Computed values

Crystal  Symmetry  System  Method  Remark  Result
Ca2Cu3AlGe4  P-4m2  Ga substituting for Ge (site 2 of 3), 5% Ga  HSEsol  -  density of electronic states g(E) within roughly 0.4 eV on either side of the Fermi level 0.206 states/eV per atom
TiRuPtAl  P4mm  -  MS1  doubtful: it includes the strain energy of another functional's geometry  formation enthalpy -1.0 eV per atom